Relaxed structures from a DFT study of Mg on Al's site in Al4Sb3As (P-43m)

They can include metastable forms and reference structures, such as a clean host or a free molecule. Learned potentials proposed many of the starting structures, and made any amorphous part.

A periodic cell (Al23As6MgSb18, charge -1), relaxed in r2SCAN+rVV10:
48
Lattice="-6.0351 -6.0351 6.0351 -6.0351 6.0351 6.0351 -6.0351 0 -12.0703" pbc="T T T"
Al -10.576 -1.427 -7.485
Al -7.473 1.497 -7.494
As -6.02 0.027 -6.062
Sb -9.016 -2.96 -6.035
As -12.062 -0.006 -6.032
Sb -9.057 3.028 -6.023
Mg -10.666 -4.635 -4.632
Al -7.46 -1.414 -4.618
Al -10.621 1.454 -4.589
Al -4.577 1.45 -4.618
Al -13.511 -1.431 -4.548
Sb -12.063 -2.96 -2.979
Sb -6.054 -3.005 -3.011
Sb -15.092 0.019 -2.99
Sb -9.052 -0.004 -3.02
Sb -3.03 -0.008 -3.049
Sb -12.06 3.029 -3.029
Sb -6.015 3 -3.022
Al -4.584 -1.456 -1.453
Al -7.483 1.446 -1.454
Al -10.645 -1.411 -1.419
Al -13.513 1.5 -1.43
Al -10.594 4.587 -1.446
Sb -9.041 -2.998 -0.007
As -12.082 0.031 0.03
As -6.032 -0.006 -0.014
Sb -9.064 2.989 0.015
Al -4.572 1.437 1.413
Al -7.482 4.564 1.443
Al -13.515 -1.443 1.479
Al -7.473 -1.446 1.452
Al -10.634 1.449 1.48
Sb -6.031 -3.004 3.038
Sb -9.051 -0.006 3.029
Sb -2.996 0.02 2.991
Sb -6.028 2.976 2.989
Sb -15.044 -0.013 3.067
Al -7.496 -4.616 4.566
Al -10.616 -1.459 4.6
Al -13.502 1.429 4.61
Al -7.473 1.44 4.599
Al -4.612 4.56 4.567
As -6.12 5.943 5.942
Sb -9.026 -3.012 6.038
Sb -9.081 2.983 6.038
As -12.06 -0.012 6.058
Al -7.499 4.563 7.449
Al -10.639 1.438 7.51

A periodic cell (Al23As6MgSb18, charge +1), relaxed in r2SCAN+rVV10:
48
Lattice="-6.0351 -6.0351 6.0351 -6.0351 6.0351 6.0351 -6.0351 0 -12.0703" pbc="T T T"
Sb -9.025 0.002 -9.069
Al -10.588 -1.452 -7.451
Al -7.496 1.476 -7.467
Sb -8.947 -3.027 -6.028
As -12.054 -0.016 -6.033
As -6.042 0.058 -6.025
Sb -9.088 3.036 -6.045
Mg -10.699 -4.712 -4.695
Al -13.459 -1.48 -4.565
Al -7.444 -1.409 -4.604
Al -10.616 1.44 -4.602
Al -4.579 1.481 -4.603
Sb -3.048 -0.007 -3.061
Sb -12.072 3.021 -3.064
Sb -15.062 -0.028 -3.003
Sb -9.056 -0.011 -3.034
Sb -12.032 -3.033 -2.949
Al -4.578 -1.443 -1.456
Al -13.469 1.443 -1.464
Al -7.478 1.444 -1.469
Al -10.608 -1.436 -1.426
Al -10.711 4.616 -1.434
Sb -9.026 -2.996 0.016
As -12.039 0.021 -0.01
As -6.024 -0.006 -0.024
Sb -9.054 3.023 -0.026
Al -13.498 -1.433 1.382
Al -4.559 1.425 1.402
Al -7.479 4.592 1.43
Al -7.438 -1.442 1.457
Al -10.621 1.45 1.451
Sb -6.042 2.954 2.945
Sb -12.063 -2.991 3.025
Sb -6.018 -3.023 3.047
Sb -9.039 -0.002 2.995
Sb -12.06 3.02 3.005
Sb -14.943 -0.1 3.173
Al -7.505 -4.625 4.543
Al -4.63 4.537 4.516
Al -10.594 -1.434 4.603
Al -7.459 1.427 4.584
Al -13.448 1.484 4.653
As -6.137 5.904 5.896
Sb -9.011 -3.018 6.019
Sb -9.079 2.955 6.019
As -12.033 -0.013 6.068
Al -7.513 4.566 7.427
Al -10.611 1.434 7.521

A periodic cell (Al23As6MgSb18, atomic moments summing to 0.5 μB), relaxed in r2SCAN+rVV10:
48
Lattice="-6.0351 -6.0351 6.0351 -6.0351 6.0351 6.0351 -6.0351 0 -12.0703" pbc="T T T"
Al -10.594 -1.448 -7.459
Al -7.495 1.484 -7.479
Sb -8.978 -3.001 -6.03
As -12.067 -0.009 -6.031
As -6.038 0.045 -6.044
Sb -9.083 3.03 -6.034
Mg -10.706 -4.672 -4.665
Al -13.493 -1.455 -4.559
Al -7.454 -1.41 -4.608
Al -10.626 1.446 -4.594
Al -4.584 1.468 -4.611
Sb -3.045 -0.006 -3.056
Sb -12.058 -2.993 -2.959
Sb -6.039 -3.004 -3.022
Sb -15.085 -0.004 -3
Sb -9.056 -0.005 -3.027
Sb -12.073 3.026 -3.045
Al -4.584 -1.449 -1.454
Al -7.484 1.447 -1.461
Al -13.494 1.463 -1.45
Al -10.629 -1.422 -1.424
Al -10.662 4.606 -1.443
Sb -9.04 -2.993 0.005
As -12.062 0.026 0.009
As -6.035 -0.007 -0.019
Sb -9.062 3.014 -0.01
Al -13.509 -1.441 1.422
Al -4.574 1.426 1.411
Al -7.486 4.582 1.435
Al -7.462 -1.443 1.457
Al -10.63 1.454 1.463
Sb -12.064 -3.01 3.016
Sb -6.031 -3.015 3.043
Sb -9.05 -0.002 3.013
Sb -3.001 0.004 3.002
Sb -6.041 2.97 2.964
Sb -14.998 -0.04 3.106
Al -4.624 4.549 4.54
Al -7.509 -4.619 4.555
Al -10.612 -1.446 4.6
Al -7.473 1.438 4.589
Al -13.479 1.469 4.629
As -6.139 5.919 5.919
Sb -9.029 -3.016 6.03
Sb -9.087 2.971 6.029
As -12.057 -0.008 6.056
Al -7.517 4.558 7.44
Al -10.633 1.435 7.511

A periodic cell (Al47As12MgSb36, atomic moments summing to 0.5 μB), relaxed in r2SCAN+rVV10:
96
Lattice="6.0351 12.0703 6.0351 6.0351 6.0351 -12.0703 -6.0351 12.0703 -6.0351" pbc="T T T"
Mg 1.39 19.478 -16.714
Sb 0.002 15.095 -15.089
Al 1.484 16.647 -13.522
Sb 3.035 9.04 -12.067
As 0.005 12.061 -12.069
Sb 3.025 15.068 -12.059
As 0.018 18.092 -12.076
Sb 3.028 21.118 -12.063
Al 4.595 10.611 -10.597
Al 1.451 13.498 -10.62
Al -1.434 16.645 -10.628
Al 4.597 16.645 -10.623
Al 1.454 19.543 -10.624
Al 4.593 22.688 -10.617
Sb 3.036 6.026 -9.058
Sb 0.004 15.073 -9.053
Sb 3.027 18.095 -9.053
Sb 6.034 9.101 -9.002
Sb -3.022 12.061 -9.035
Sb 3.004 12.063 -9.039
Sb 6.034 15.068 -9.047
Sb 0.008 21.115 -9.049
Sb 6.046 21.118 -9.048
Sb 3.023 24.136 -9.046
Al 4.608 7.477 -7.487
Al 1.443 10.609 -7.469
Al 7.476 10.63 -7.453
Al -1.451 13.509 -7.463
Al 4.587 13.501 -7.475
Al 1.455 16.642 -7.488
Al 7.478 16.644 -7.483
Al 4.595 19.546 -7.485
Al 1.451 22.687 -7.478
Al 7.494 22.681 -7.473
Al 4.598 25.586 -7.484
As 0.003 6.027 -6.03
Sb 3.018 9.038 -6.03
Sb -3.018 9.06 -6.033
As -0.004 12.055 -6.017
As 6.027 12.07 -6.006
Sb 9.024 15.047 -6.039
Sb -2.964 15.135 -6.036
Sb 3.021 15.079 -6.027
As 0.03 18.105 -6.043
As 6.039 18.099 -6.032
Sb 3.032 21.122 -6.035
Sb 3.022 27.149 -6.034
Al 1.451 7.463 -4.583
Al -1.45 10.61 -4.55
Al 4.583 10.608 -4.581
Al 1.446 13.508 -4.582
Al 7.469 13.505 -4.57
Al 10.598 16.619 -4.625
Al -1.416 16.665 -4.593
Al 4.593 16.652 -4.585
Al 1.466 19.54 -4.602
Al 7.492 19.546 -4.586
Al 4.59 22.694 -4.579
Sb 0.004 3.005 -3
Sb -3.014 6.027 -3.014
Sb 3.031 6.026 -3.029
Sb 0.012 9.031 -3.009
Sb -2.979 12.061 -2.98
Sb 3.017 12.06 -3.008
Sb 0.008 15.082 -3.006
Sb 6.036 15.087 -3.004
Sb -3.011 18.087 -3.011
Sb 3.024 18.1 -3.012
Sb -0.003 21.083 -3.048
Sb 6.037 21.114 -3.013
Al 1.411 22.653 -1.473
Al 1.472 4.574 -1.438
Al -1.439 7.461 -1.439
Al 4.596 7.465 -1.448
Al 1.448 10.609 -1.44
Al -1.438 13.491 -1.437
Al 4.587 13.511 -1.441
Al 1.454 16.652 -1.442
Al 7.492 16.66 -1.447
Al -1.449 19.537 -1.45
Al 4.587 19.55 -1.438
As 0.007 6.017 0.008
Sb 3.023 9.033 -0.001
As 0.009 12.06 0.009
As 6.039 12.064 0.004
Sb 3.023 15.083 0.011
As 0.007 18.102 0.007
Al 4.587 10.609 1.442
Al 1.443 13.507 1.442
Al 1.454 7.463 1.453
Al 7.485 13.511 1.456
Al 4.599 16.646 1.458
Al 1.452 19.555 1.451
Sb 2.994 12.051 2.994
Al 4.563 13.471 4.563
As 5.943 11.967 5.941

A periodic cell (Al47As12MgSb36, charge -1), relaxed in r2SCAN+rVV10:
96
Lattice="6.0351 12.0703 6.0351 6.0351 6.0351 -12.0703 -6.0351 12.0703 -6.0351" pbc="T T T"
Mg 1.398 19.514 -16.706
Sb 0.002 15.106 -15.092
Al 1.48 16.667 -13.522
Sb 3.034 9.051 -12.067
As 0.002 12.073 -12.072
Sb 3.017 15.074 -12.067
As 0.003 18.112 -12.084
Sb 3.022 21.133 -12.078
Al 4.593 10.622 -10.587
Al 1.45 13.52 -10.624
Al -1.438 16.669 -10.632
Al 4.586 16.654 -10.629
Al 1.45 19.56 -10.636
Al 4.585 22.695 -10.624
Sb 3.033 6.04 -9.055
Sb 0.001 9.057 -9.052
Sb 2.998 12.076 -9.051
Sb 0.006 15.089 -9.073
Sb 6.029 15.082 -9.055
Sb 3.02 18.11 -9.061
Sb 6.04 21.131 -9.05
Sb 6.027 9.098 -9.008
Sb -3.02 12.075 -9.038
Sb 3.021 24.148 -9.049
Al 4.59 7.521 -7.485
Al 1.437 10.634 -7.473
Al 7.458 10.639 -7.465
Al 4.576 13.516 -7.482
Al -1.451 13.556 -7.479
Al 1.448 16.656 -7.497
Al 7.477 16.652 -7.486
Al 4.59 19.557 -7.487
Al 1.448 22.698 -7.484
Al 7.494 22.691 -7.474
Al 4.596 25.601 -7.487
As 0.021 18.118 -6.052
Sb 3.018 3.021 -6.034
As -0.003 6.038 -6.033
Sb -3.022 9.071 -6.033
Sb 2.995 9.054 -6.029
As -0.014 12.078 -6.031
As 6.018 12.083 -6.013
Sb -2.976 15.132 -6.043
Sb 3.012 15.092 -6.034
Sb 9.022 15.059 -6.036
As 6.037 18.108 -6.034
Sb 3.028 21.136 -6.037
Al 1.445 7.485 -4.584
Al -1.453 10.632 -4.554
Al 4.572 10.621 -4.586
Al 1.434 13.525 -4.584
Al 7.462 13.514 -4.572
Al 10.598 16.637 -4.621
Al -1.432 16.674 -4.612
Al 4.585 16.662 -4.587
Al 1.462 19.55 -4.608
Al 7.492 19.557 -4.585
Al 4.588 22.708 -4.579
Sb 0.003 3.016 -3.001
Sb -3.016 6.039 -3.016
Sb 3.019 6.041 -3.037
Sb 0.002 9.039 -3.017
Sb 6.036 9.058 -3.023
Sb -2.983 12.067 -2.982
Sb 3.009 12.075 -3.015
Sb -0.009 15.098 -3.013
Sb 6.033 15.101 -3.007
Sb -3.017 18.091 -3.016
Sb 3.021 18.113 -3.014
Sb -0.001 21.095 -3.048
Al 4.588 7.482 -1.458
Al -1.457 19.548 -1.456
Al 1.414 22.672 -1.471
Al 1.482 4.587 -1.442
Al -1.44 7.477 -1.439
Al 1.44 10.619 -1.448
Al -1.443 13.502 -1.442
Al 4.583 13.522 -1.445
Al 1.447 16.66 -1.45
Al 7.492 16.673 -1.447
Al 4.583 19.566 -1.439
As 0.003 6.023 0.004
Sb 3.014 9.047 -0.005
As 0.008 12.07 0.009
As 6.035 12.073 0.003
Sb 3.02 15.095 0.006
As 0.001 18.11 0.001
Al 4.584 10.617 1.442
Al 1.441 13.52 1.442
Al 1.449 19.564 1.45
Al 1.449 7.471 1.451
Al 7.485 13.522 1.457
Al 4.596 16.656 1.459
Sb 2.994 12.065 2.994
Al 4.567 13.484 4.568
As 5.946 11.979 5.947

A periodic cell (Al23As6MgSb18, charge +1), relaxed in HSE06:
48
Lattice="-6.0351 -6.0351 6.0351 -6.0351 6.0351 6.0351 -6.0351 0 -12.0703" pbc="T T T"
Sb -9.028 -0.008 -9.067
Al -10.595 -1.465 -7.456
Al -7.507 1.464 -7.469
Sb -8.93 -3.03 -6.043
As -12.054 -0.014 -6.033
As -6.049 0.051 -6.019
Sb -9.091 3.032 -6.045
Mg -10.716 -4.686 -4.7
Al -13.469 -1.484 -4.573
Al -7.451 -1.421 -4.593
Al -10.615 1.44 -4.594
Al -4.576 1.482 -4.602
Sb -3.052 -0.001 -3.054
Sb -12.073 3.026 -3.062
Sb -15.064 -0.031 -3.005
Sb -9.051 -0.004 -3.033
Sb -12.051 -3.023 -2.929
Al -4.574 -1.45 -1.459
Al -13.469 1.433 -1.474
Al -7.477 1.443 -1.472
Al -10.595 -1.44 -1.432
Al -10.717 4.615 -1.438
Sb -9.025 -2.994 0.019
As -12.03 0.02 -0.012
As -6.021 -0.008 -0.023
Sb -9.04 3.036 -0.032
Al -13.495 -1.442 1.371
Al -4.561 1.425 1.415
Al -7.482 4.596 1.443
Al -7.441 -1.447 1.462
Al -10.613 1.457 1.452
Sb -12.065 -2.988 3.027
Sb -6.016 -3.029 3.04
Sb -9.036 0.002 2.994
Sb -12.054 3.021 3.005
Sb -6.043 2.962 2.953
Sb -14.926 -0.099 3.178
Al -7.507 -4.622 4.54
Al -4.626 4.537 4.516
Al -10.588 -1.436 4.597
Al -7.468 1.431 4.58
Al -13.441 1.496 4.659
As -6.141 5.903 5.897
Sb -9.02 -3.024 6.018
Sb -9.076 2.962 6.016
As -12.032 -0.014 6.068
Al -7.52 4.558 7.428
Al -10.599 1.436 7.518

A periodic cell (Al23As6MgSb18, net moment 1 μB), relaxed in HSE06:
48
Lattice="-6.0351 -6.0351 6.0351 -6.0351 6.0351 6.0351 -6.0351 0 -12.0703" pbc="T T T"
Al -10.599 -1.461 -7.463
Al -7.508 1.484 -7.486
Sb -8.965 -3.004 -6.038
As -12.065 -0.01 -6.029
As -6.051 0.045 -6.037
Sb -9.089 3.028 -6.038
Mg -10.712 -4.658 -4.666
Al -13.5 -1.463 -4.559
Al -7.464 -1.422 -4.595
Al -10.622 1.447 -4.587
Al -4.586 1.471 -4.605
Sb -3.05 -0.001 -3.051
Sb -6.032 -3.003 -3.022
Sb -15.087 -0.008 -3.006
Sb -9.054 0.001 -3.023
Sb -12.077 3.027 -3.05
Sb -12.069 -2.994 -2.949
Al -4.581 -1.455 -1.455
Al -7.486 1.448 -1.464
Al -13.499 1.459 -1.464
Al -10.619 -1.433 -1.434
Al -10.683 4.605 -1.447
Sb -9.039 -2.996 0.011
As -12.051 0.029 -0.002
As -6.032 -0.005 -0.017
Sb -9.055 3.035 -0.024
Al -13.502 -1.449 1.4
Al -4.573 1.429 1.424
Al -7.489 4.583 1.447
Al -7.463 -1.447 1.461
Al -10.62 1.466 1.458
Sb -12.07 -3 3.019
Sb -6.03 -3.021 3.037
Sb -9.048 0.005 3.009
Sb -3.008 -0.005 3.008
Sb -6.043 2.974 2.973
Sb -14.969 -0.053 3.122
Al -4.624 4.551 4.537
Al -7.511 -4.616 4.552
Al -10.602 -1.448 4.595
Al -7.478 1.439 4.588
Al -13.465 1.481 4.64
As -6.142 5.92 5.921
Sb -9.033 -3.023 6.031
Sb -9.083 2.977 6.027
As -12.051 -0.013 6.061
Al -7.525 4.556 7.443
Al -10.621 1.44 7.51

A periodic cell (Al23As6MgSb18, charge -1), relaxed in HSE06:
48
Lattice="-6.0351 -6.0351 6.0351 -6.0351 6.0351 6.0351 -6.0351 0 -12.0703" pbc="T T T"
Al -10.573 -1.43 -7.488
Al -7.477 1.5 -7.497
As -6.02 0.027 -6.062
Sb -9.016 -2.96 -6.035
As -12.062 -0.006 -6.032
Sb -9.057 3.028 -6.023
Mg -10.662 -4.632 -4.628
Al -7.463 -1.417 -4.614
Al -10.618 1.457 -4.586
Al -4.574 1.453 -4.614
Al -13.515 -1.434 -4.544
Sb -12.062 -2.96 -2.979
Sb -6.054 -3.005 -3.011
Sb -15.092 0.019 -2.989
Sb -9.052 -0.003 -3.02
Sb -3.03 -0.008 -3.049
Sb -12.06 3.029 -3.029
Sb -6.015 3 -3.022
Al -4.581 -1.459 -1.457
Al -7.487 1.449 -1.457
Al -10.641 -1.414 -1.423
Al -13.517 1.502 -1.433
Al -10.591 4.584 -1.449
Sb -9.041 -2.998 -0.007
As -12.082 0.031 0.03
As -6.032 -0.006 -0.014
Sb -9.064 2.99 0.015
Al -4.569 1.439 1.416
Al -7.486 4.561 1.447
Al -13.519 -1.446 1.483
Al -7.476 -1.449 1.456
Al -10.63 1.452 1.484
Sb -6.031 -3.004 3.038
Sb -9.051 -0.005 3.03
Sb -2.996 0.021 2.991
Sb -6.028 2.976 2.989
Sb -15.044 -0.012 3.067
Al -7.5 -4.613 4.562
Al -10.613 -1.462 4.597
Al -13.506 1.431 4.607
Al -7.477 1.442 4.596
Al -4.609 4.557 4.563
As -6.12 5.943 5.942
Sb -9.026 -3.012 6.038
Sb -9.081 2.983 6.038
As -12.06 -0.012 6.058
Al -10.635 1.44 7.514
Al -7.503 4.56 7.452

A periodic cell (Al23As6MgSb18, charge +1), relaxed in DD-RSH-CAM:
48
Lattice="-6.0351 -6.0351 6.0351 -6.0351 6.0351 6.0351 -6.0351 0 -12.0703" pbc="T T T"
Sb -9.027 -0.007 -9.068
Al -10.594 -1.462 -7.454
Al -7.505 1.466 -7.469
Sb -8.934 -3.031 -6.04
As -12.054 -0.013 -6.033
As -6.048 0.053 -6.02
Sb -9.091 3.032 -6.045
Mg -10.714 -4.69 -4.698
Al -13.467 -1.483 -4.573
Al -7.45 -1.419 -4.596
Al -10.615 1.44 -4.595
Al -4.577 1.482 -4.603
Sb -3.051 -0.001 -3.055
Sb -12.073 3.025 -3.061
Sb -15.063 -0.03 -3.004
Sb -9.052 -0.005 -3.034
Sb -12.047 -3.024 -2.932
Al -4.575 -1.449 -1.458
Al -13.468 1.434 -1.472
Al -7.477 1.442 -1.472
Al -10.597 -1.439 -1.43
Al -10.715 4.617 -1.438
Sb -9.025 -2.994 0.018
As -12.031 0.02 -0.011
As -6.022 -0.008 -0.023
Sb -9.042 3.033 -0.031
Al -13.497 -1.44 1.372
Al -4.561 1.425 1.412
Al -7.482 4.596 1.441
Al -7.44 -1.446 1.462
Al -10.614 1.455 1.452
Sb -12.065 -2.988 3.026
Sb -6.016 -3.028 3.042
Sb -9.036 0.001 2.995
Sb -12.056 3.02 3.005
Sb -6.042 2.961 2.951
Sb -14.931 -0.096 3.174
Al -7.506 -4.622 4.54
Al -4.626 4.537 4.516
Al -10.59 -1.435 4.598
Al -7.466 1.43 4.58
Al -13.443 1.493 4.657
As -6.14 5.904 5.897
Sb -9.019 -3.023 6.018
Sb -9.077 2.96 6.017
As -12.032 -0.013 6.069
Al -7.518 4.559 7.428
Al -10.601 1.434 7.519

A periodic cell (Al23As6MgSb18, net moment 1 μB), relaxed in DD-RSH-CAM:
48
Lattice="-6.0351 -6.0351 6.0351 -6.0351 6.0351 6.0351 -6.0351 0 -12.0703" pbc="T T T"
Al -10.599 -1.459 -7.462
Al -7.506 1.483 -7.485
Sb -8.967 -3.005 -6.037
As -12.066 -0.01 -6.028
As -6.05 0.045 -6.038
Sb -9.089 3.029 -6.037
Mg -10.711 -4.661 -4.666
Al -13.498 -1.463 -4.559
Al -7.462 -1.42 -4.597
Al -10.623 1.447 -4.587
Al -4.586 1.471 -4.606
Sb -3.049 -0.001 -3.051
Sb -12.066 -2.995 -2.951
Sb -6.033 -3.003 -3.022
Sb -15.087 -0.007 -3.005
Sb -9.054 0 -3.023
Sb -12.076 3.027 -3.048
Al -4.582 -1.454 -1.455
Al -7.485 1.448 -1.464
Al -13.498 1.458 -1.462
Al -10.62 -1.432 -1.432
Al -10.68 4.607 -1.448
Sb -9.038 -2.996 0.01
As -12.052 0.028 0
As -6.033 -0.005 -0.018
Sb -9.056 3.032 -0.022
Al -13.504 -1.447 1.403
Al -4.574 1.428 1.422
Al -7.488 4.584 1.445
Al -7.462 -1.446 1.461
Al -10.622 1.464 1.459
Sb -12.069 -3.001 3.018
Sb -6.03 -3.021 3.038
Sb -9.048 0.004 3.01
Sb -3.007 -0.004 3.007
Sb -6.043 2.974 2.972
Sb -14.975 -0.048 3.118
Al -4.625 4.551 4.537
Al -7.51 -4.617 4.552
Al -10.604 -1.448 4.596
Al -7.478 1.439 4.589
Al -13.467 1.478 4.638
As -6.141 5.921 5.921
Sb -9.032 -3.022 6.031
Sb -9.084 2.977 6.027
As -12.052 -0.012 6.06
Al -7.524 4.556 7.443
Al -10.623 1.439 7.511

A periodic cell (Al23As6MgSb18, charge -1), relaxed in DD-RSH-CAM:
48
Lattice="-6.0351 -6.0351 6.0351 -6.0351 6.0351 6.0351 -6.0351 0 -12.0703" pbc="T T T"
Al -10.573 -1.429 -7.487
Al -7.476 1.499 -7.496
As -6.02 0.027 -6.062
Sb -9.016 -2.96 -6.035
As -12.062 -0.006 -6.032
Sb -9.057 3.028 -6.023
Mg -10.663 -4.633 -4.629
Al -7.462 -1.416 -4.615
Al -10.618 1.456 -4.586
Al -4.574 1.452 -4.615
Al -13.514 -1.433 -4.545
Sb -12.062 -2.96 -2.979
Sb -6.054 -3.005 -3.011
Sb -15.092 0.019 -2.99
Sb -9.052 -0.003 -3.02
Sb -3.03 -0.008 -3.049
Sb -12.06 3.029 -3.029
Sb -6.015 3 -3.022
Al -4.581 -1.459 -1.456
Al -7.486 1.448 -1.457
Al -10.642 -1.413 -1.422
Al -13.516 1.502 -1.433
Al -10.591 4.585 -1.448
Sb -9.041 -2.998 -0.007
As -12.082 0.031 0.03
As -6.032 -0.006 -0.014
Sb -9.064 2.99 0.015
Al -4.569 1.439 1.415
Al -7.485 4.561 1.446
Al -13.518 -1.445 1.482
Al -7.475 -1.448 1.455
Al -10.631 1.451 1.483
Sb -6.031 -3.004 3.038
Sb -9.051 -0.006 3.03
Sb -2.996 0.021 2.991
Sb -6.028 2.977 2.989
Sb -15.044 -0.013 3.067
Al -7.499 -4.614 4.563
Al -10.614 -1.461 4.597
Al -13.505 1.431 4.608
Al -7.476 1.441 4.596
Al -4.61 4.558 4.564
As -6.12 5.943 5.942
Sb -9.026 -3.012 6.038
Sb -9.081 2.983 6.038
As -12.06 -0.012 6.058
Al -10.636 1.439 7.513
Al -7.502 4.56 7.451
